DFT results

| formula | space group | case | functional | remark | enthalpy relative to the Pmn21 structure [meV/atom] |
|---|---|---|---|---|---|
| HAuO2 | Pnma | under 10 GPa | SCAN | doubtful: it includes the strain energy of another functional's geometry | -137.0 |